At the r²SCAN+rVV10 level, the reaction SiHCl(g) → SiHCl* (addition to dangling bonds; one Si atom bonds to the bare site) at a bare Si atom at a step's edge on 4H-polytype SiC, (0001̄) surface with bilayer steps, remaining dangling bonds terminated by H (H on an adjacent Si, 2.62 nm² surface cell) (remark: this method missed its lab check on barriers; no saddle was found) shows an activation barrier (from the start of the path) of 0.00 eV.
According to r²SCAN+rVV10, the reaction H* + H* → H2(g) (recombinative desorption) at two top atoms that surface each other across a trough (Ge-H and Ge-H) on (110) face of germanium capped with hydrogen atoms (periodic surface cell, 1.36 nm²) (remark: this method missed its lab check on barriers) has an activation barrier of 1.73 eV and a reverse barrier (from the adsorbed products) of 0.10 eV.
At the rev-vdW-DF2//r²SCAN+rVV10 level, the reaction Te (adatom) + Sb (top layer) → Te (top layer) + Sb (adatom) (an adatom's exchange into the top layer) on bare GaSb(110) surface (periodic surface cell, 1.58 nm²) (remark: not checked against measurements; a spin crossing wasn't calculated; a structure isn't fully relaxed; its electronic state is in doubt) shows an activation barrier (from an intermediate) of 0.86 eV and a reverse barrier (from an intermediate) of 0.99 eV.
According to RPBE//r²SCAN+rVV10, the reaction CHO2* → H* + CO2 at a full inhibitor layer of HCOOH (bound by HCOOH → CHO2* + ½ H2; 7.4 per nm²) on bare W(110) (1.48 nm² cell) (remark: r2SCAN+rVV10 missed its lab check on layers' densities and losses; a higher saddle may lie on the way) has an activation barrier of 1.48 eV.
At the r²SCAN+rVV10 level, the etch step (*Si)2SiCl2 → the surface without it + SiCl2(g) (SiCl2 leaving; once the site has reacted with 1 Cl2) on Si(100)-(2×1), with one Cl on each dimer atom (1.18 nm² cell) (remark: this method missed its lab check on barriers; includes the strain of a crowded layer) shows an activation barrier of 1.46 eV, a reverse barrier (from the adsorbed products) of 0.16 eV and an overall barrier (largest rise from any state to a later one, desorption included) of 1.57 eV.
At the optB88-vdW//r²SCAN+rVV10 level, the reaction benzotriazole → C6H4N3* + H* (by N-H scission, opening one of the surface's Si-O bonds) on methylated amorphous SiO2 (a model of SiOCH), with 2.8 Si-CH3 and 1.4 OH per nm² (1.45 nm² cell) (remark: r2SCAN+rVV10 missed its lab check on barriers; one patch of a glass that a learned potential made; the slab may have a lower form) shows an activation barrier (from the adsorbed state) of 1.86 eV and a transition-state energy (relative to the separated reactants) of 0.81 eV.
According to optB88-vdW//r²SCAN+rVV10, the reaction SiMe3(NHSiMe3) → C6H18NSi2* + H* (by C-H scission; SiMe3(NHSiMe3) = hexamethyldisilazane) on pristine Mo(110) (simulation cell cross-section 1.12 nm²) (remark: r2SCAN+rVV10 missed its lab check on barriers) has an activation barrier (from the adsorbed state) of 0.47 eV and a transition-state energy (relative to the separated reactants) of -0.45 eV.
At the HSE06-D3(BJ)//r²SCAN+rVV10 level, the reaction O-H* + Ti(NMe2)4 → O-Ti(NMe2)3* + HNMe2 (Ti(NMe2)4 = tetrakis(dimethylamido)titanium) on amorphous Al₂O₃ with 7.2×10¹⁴ OH/cm² (simulation cell cross-section 1.11 nm²) (remark: r2SCAN+rVV10 missed its lab check on barriers; one patch of a glass that a learned potential made; other bonds change too; the slab has a lower form) shows an activation barrier (from the adsorbed state) of 0.38 eV and a transition-state energy (relative to the separated reactants) of -1.19 eV.
According to rev-vdW-DF2//r²SCAN+rVV10, the ligand transfer F* + AlCl3 → Cl* + AlFCl2, which hands Cl to a top Ga atom (originally bonded to 3 F and 2 O) on β-Ga₂O₃(010) slab with a fluorinated surface holding 11.6 F per nm² (1.37 nm^2 surface supercell) (remark: r2SCAN+rVV10 missed its lab check on barriers; a higher saddle may lie on the way; the surface is metastable, as it has a lower form) has an activation barrier (from the adsorbed state) of 0.77 eV, a transition-state energy (relative to the separated reactants) of -1.38 eV, a reverse barrier (from the adsorbed products) of 0.78 eV and an overall barrier (largest rise from any state to a later one, desorption included) of 1.53 eV.
According to HSE06-D3(BJ)//r²SCAN+rVV10, the reaction OH* + CF3COOH → O2CCF3* + H2O (surface group's replacement) on hydroxylated monoclinic-phase HfO₂ (1̄11), OH site density 2.3 per nm² terminal plus 2.3 per nm² bridging (periodic surface cell, 1.31 nm²) (remark: not checked against measurements; a barrierless path may exist; a higher saddle may lie on the way; the saddle covers only a later part of the step; the saddle may be that of another motion) has an activation barrier (from the start of the path) of 0.01 eV, a transition-state energy (relative to the separated reactants) of -1.77 eV, a reverse barrier (from the adsorbed products) of 0.30 eV and an overall barrier (largest rise from any state to a later one, desorption included) of 1.13 eV.
At the r²SCAN+rVV10 level, the etch step (*Ge)(*GeH)(*Si)Si(OH) + H2O(g) → (*Ge)(*GeH)Si(OH)2 + *SiH (H2O breaking the Si-Si back bond) on H-covered Si₀.₅Ge₀.₅(100) surface (2×1, 1 H on each dimer atom) (initial d(Si–O) = 1.66 Å, d(Si–Si) = 2.36 Å, d(Si–Ge) = 2.40 and 2.47 Å at the reacting Si, 2.36 Å bond cleaved, 1.22 nm² supercell) (remark: this method missed its lab check on barriers; one random arrangement of the alloy) shows an activation barrier (from the adsorbed state) of 1.58 eV, a transition-state energy (relative to the separated reactants) of 1.06 eV and a reverse barrier of 1.58 eV.
According to r²SCAN+rVV10, the reaction Si-CH3 + H2O → Si-OH + CH4 of one molecule with one Si-CH3 bond in methyl-terminated OSG (SiCOH) with Me/Si ≈ 0.33 (Si₃₀C₁₀O₅₅H₃₀ cell) (at the bond with the lowest TS energy found) (remark: barely checked against measurements; the glass is a bond-switching model; probably about 0.2 eV too low, to judge by coupled cluster on molecules) has an activation barrier (from the molecule's lowest state beside the bond) of 1.77 eV.
At the optB88-vdW//r²SCAN+rVV10 level, the reaction O-H* + Hf(NO3)4 → O-Hf(NO3)3* + HNO3 on a-MoO₃ with 4.1 OH/nm² (Mo native oxide model) (simulation cell cross-section 1.46 nm²) (remark: r2SCAN+rVV10 missed its lab check on barriers; one patch of a glass that a learned potential made) shows an activation barrier (from the adsorbed state) of 0.56 eV and a transition-state energy (relative to the separated reactants) of -0.81 eV.
At the r²SCAN+rVV10 level, the reaction [C4H9S]* + W(CO)6 → [C4H9S]W(CO)5* + CO at a full inhibitor layer of butanethiol (bound by BuSH → C4H9S* + ½ H2; 5.6 per nm²), less one molecule per cell, on bare TiN(100) (1.78 nm² cell) (remark: not checked against measurements; a higher saddle may lie on the way; a structure isn't fully relaxed; an unconfirmed saddle; the reference layer relaxed to a lower form) shows an activation barrier (from the adsorbed state) of 3.00 eV.
At the optB88-vdW//r²SCAN+rVV10 level, the reaction C6H5S* + H2 → PhSH + H* at a full inhibitor layer of benzenethiol (bound by PhSH + NH2* → C6H5S* + NH3; 3.4 per nm²) on amorphous Si₃N₄, surface groups: 4.3 NH₂/nm² + 4.3 NH/nm² (simulation cell cross-section 1.16 nm²) (remark: r2SCAN+rVV10 missed its lab check on layers' densities and losses; its edge-sharing tetrahedra may be unusually reactive; one patch of a glass that a learned potential made; the slab has a lower form) shows an activation barrier (from the adsorbed state) of 2.21 eV, a transition-state energy (relative to the separated reactants) of 2.12 eV, a reaction energy (from the separated reactants to the adsorbed products) of 0.25 eV, a reaction energy (from the separated reactants to the separated products) of 1.20 eV and a desorption energy of the gaseous product of 0.95 eV.
At the optB88-vdW//r²SCAN+rVV10 level, the reaction MoO2Cl2 → MoO2Cl* + Cl* on hydroxylated m-ZrO₂(1̄11) with 4.5 × 10¹⁴ bridging OH/cm² (simulation cell cross-section 1.33 nm²) (remark: r2SCAN+rVV10 missed its lab check on barriers; includes a rearrangement of the surface; other bonds change too) shows an activation barrier (from the adsorbed state) of 0.50 eV.
According to r²SCAN+rVV10, the reaction PH3(g) → PH2* + H* (dissociative adsorption; PH2 goes to the Ga atom and H to the As atom) at the two atoms of one dimer (bare Ga and bare As) on clean GaAs(001)-c(4×4)α (the dimer is the middle one of its block, 1.28 nm² cell) (remark: this method missed its lab check on barriers) has an activation barrier (from the adsorbed state) of 1.35 eV, a transition-state energy (relative to the separated reactants) of 0.55 eV and a reverse barrier of 1.02 eV.
According to optB88-vdW//r²SCAN+rVV10, the reaction BuSH → SBu* + H* (by S-H scission; BuSH = butanethiol) on pristine Rh(111) (simulation cell cross-section 0.99 nm²) (remark: r2SCAN+rVV10 missed its lab check on barriers; its electronic state is in doubt; r2SCAN+rVV10's magnetism here may be an artefact) has an activation barrier (from the adsorbed state) of 0.16 eV and a transition-state energy (relative to the separated reactants) of -1.46 eV.
At the rev-vdW-DF2//r²SCAN+rVV10 level, the reaction Si2H6(g) → SiH3* + SiH3* (dissociative adsorption) at the two atoms of one dimer (bare Si and bare Si) on H-terminated Si₀.₂₅Ge₀.₇₅(001)-(2×1) apart from the reaction site (periodic surface cell, 2.51 nm²) (remark: r2SCAN+rVV10 missed its lab check on barriers; one random arrangement of the alloy) shows an activation barrier (from the adsorbed state) of 0.56 eV, a transition-state energy (relative to the separated reactants) of 0.16 eV, a reverse barrier of 2.55 eV and an overall barrier (largest rise from any state to a later one) of 0.56 eV.
According to optB88-vdW//r²SCAN+rVV10, the reaction O-H* + RuCp2 → O-Ru(C5H5)* + CpH (RuCp2 = bis(cyclopentadienyl)ruthenium) on amorphous Ta₂O₅ with 4.7×10¹⁴ OH/cm² (simulation cell cross-section 1.27 nm²) (remark: r2SCAN+rVV10 missed its lab check on barriers; one patch of a glass that a learned potential made; the slab has a lower form) has an activation barrier (from the adsorbed state) of 1.22 eV and a transition-state energy (relative to the separated reactants) of 0.01 eV.
At the optB88-vdW//r²SCAN+rVV10 level, the reaction RuCp2 → C10H9Ru* + H* (by C-H scission; RuCp2 = bis(cyclopentadienyl)ruthenium) on pristine Cu(111) (simulation cell cross-section 0.88 nm²) (remark: r2SCAN+rVV10 missed its lab check on barriers) shows an activation barrier (from the adsorbed state) of 1.08 eV and a transition-state energy (relative to the separated reactants) of 0.40 eV.
According to RPBE//r²SCAN+rVV10, the reaction NH3(g) → NH2* + H* (dissociative adsorption; NH2 goes to the Al atom and H to the N atom) at two bonded surface atoms (bare Al and bare N) on bare AlN(101̄0) surface (periodic surface cell, 1.23 nm²) (remark: r2SCAN+rVV10 missed its lab check on barriers) has an activation barrier (from the adsorbed state) of 0.73 eV, a transition-state energy (relative to the separated reactants) of -0.65 eV and a reverse barrier of 1.29 eV.
At the r²SCAN+rVV10 level, the reaction H* + H* → H2(g) (recombinative desorption) at neighbouring atoms of two dimers in one row (Si-H and Si-H) on H-covered Si(001) with 2×1 reconstruction, in which the first atom is dimerized with one Sb atom (bare Sb (no H), cell area 2.36 nm²) (remark: this method missed its lab check on barriers) shows an activation barrier of 2.35 eV, a reverse barrier (from the adsorbed products) of 0.07 eV and an overall barrier (largest rise from any state to a later one, desorption included) of 2.35 eV.
At the r²SCAN+rVV10 level, the reaction O-H* + Ru(EtCp)(dmpd) → O-Ru(dmpd)* + EtCpH (Ru(EtCp)(dmpd) = (2,4-dimethylpentadienyl)(ethylcyclopentadienyl)ruthenium) on amorphous TiO₂ with 4.1×10¹⁴ OH/cm² (simulation cell cross-section 1.46 nm²) (remark: this method missed its lab check on barriers; one patch of a glass that a learned potential made) shows an activation barrier (from the adsorbed state) of 1.64 eV and a transition-state energy (relative to the separated reactants) of 0.22 eV.